{"formula": "tetragonal Sn(110)/orthorhombic ZnAs(001) Schottky contact", "xc": "r²SCAN+rVV10 with HSE06 band edges", "remark": "this method failed a lab check: a barrier's change between two metals on one substrate", "Schottky barrier height for electrons [eV]": 0.64, "Schottky barrier height for holes [eV]": 0.27}
{"formula": "CuB2S4O16", "sg": "No. 2", "case": "at 300 K", "xc": "r2SCAN meta-GGA", "median τph (heat carriers, highest-κ direction) [ps]": 3.2}
{"formula": "Bi2O2S", "sg": "Pnnm", "xc": "HSE06 + SOC", "intrinsic thermopower at 600 K with a scattering rate proportional to the density of states [μV/K]": -1034}
{"formula": "Co3Ir", "sg": "No. 59", "case": "193Ir Mössbauer parameters", "xc": "r2SCAN meta-GGA", "quadrupole splitting ΔEQ of Ir [mm/s]": 0.13, "electric field gradient Vzz at Ir [×10²¹ V/m²]": 0.74, "(Vxx − Vyy)/Vzz at the Ir site": 0.90}
{"formula": "Cu3MnSe2S2", "sg": "No. 35", "xc": "r²SCAN + SOC", "anisotropy constant K [MJ/m³]": 0.11, "E_MAE [meV per magnetic atom]": 0.12}
{"formula": "BaMgF4", "sg": "No. 36", "xc": "r2SCAN meta-GGA", "directionally averaged linear thermal expansion coefficient αL at 200 K [ppm/°C]": 15.0, "directionally averaged linear thermal expansion coefficient αL at 300 K [ppm/°C]": 17.2, "directionally averaged linear thermal expansion coefficient αL at 400 K [ppm/°C]": 18.1, "directionally averaged linear thermal expansion coefficient αL at 500 K [ppm/°C]": 18.7, "directionally averaged linear thermal expansion coefficient αL at 700 K [ppm/°C]": 19.1}
{"formula": "MnInAlTe4", "sg": "I-4", "xc": "r²SCAN + SOC", "anisotropy constant K [MJ/m³]": 0.0098, "E_MAE [meV per magnetic atom]": 0.014}
{"formula": "Sn3W(PO4)6", "sg": "No. 146", "case": "at 300 K", "xc": "r2SCAN meta-GGA", "phonon frequency at which cumulative κ_lat reaches 90% of the total [1/cm]": 214}
{"formula": "AuGa2 on AlGaAs2(001)", "xc": "r2SCAN meta-GGA", "interfacial energy γ [J/m2]": 0.67}
{"formula": "BaAg2ZrS4", "sg": "No. 23", "xc": "r²SCAN+rVV10", "square root of the a-axis mean-square displacement of Ag at 298 K [Å]": 0.165, "b-axis RMS displacement of Ag at 298 K [Å]": 0.167, "rms displacement of Ag along c at 298 K [Å]": 0.181, "square root of the a-axis mean-square displacement of Ba at 298 K [Å]": 0.137, "b-axis RMS displacement of Ba at 298 K [Å]": 0.122, "rms displacement of Ba along c at 298 K [Å]": 0.111}
{"formula": "Sr3GeO5", "sg": "P4/ncc", "case": "Sb on Ge's site, in the growth that favours it most", "xc": "r²SCAN with HSE06 band edges", "charge-state +1 formation energy (EF at the VB maximum) [eV]": -0.66, "charge-state 0 formation energy (EF at the VB maximum) [eV]": 2.00, "charge-state -1 formation energy (EF at the VB maximum) [eV]": 4.41}
{"formula": "amorphous AlN (atomic ratio Al:N = 50:50)", "case": "N interstitial", "xc": "HSE06 hybrid DFT", "remark": "this method missed its lab check in oxides; a learned potential made the glass; only 3 of 6 sites gave a value", "std. dev. over sites, vertical level vs. VBM, -2 → -1 [eV]": 0.22}
{"formula": "SrIrZnSn", "sg": "No. 160", "xc": "r2SCAN meta-GGA", "electric field gradient Vzz at Ir [×10²¹ V/m²]": 26.5, "(Vxx − Vyy)/Vzz at the Ir site": 0.00}
{"formula": "LaAuSnTe3", "sg": "No. 63", "xc": "r²SCAN+rVV10", "magnitude of the Au quadrupole coupling constant [MHz]": 56.3, "position of the highest-frequency peak in the gold NQR spectrum [MHz]": 30.1}
{"formula": "Tm5Ir4Ge10", "sg": "No. 127", "case": "193Ir Mössbauer parameters", "xc": "r2SCAN meta-GGA", "quadrupole splitting ΔEQ of Ir [mm/s]": -1.59, "electric field gradient Vzz at Ir [×10²¹ V/m²]": -9.53, "(Vxx − Vyy)/Vzz at the Ir site": 0.71}
{"formula": "TiMn", "sg": "No. 221", "xc": "r²SCAN + SOC", "anisotropy constant K [MJ/m³]": -0.039, "E_MAE [meV per magnetic atom]": -0.0068}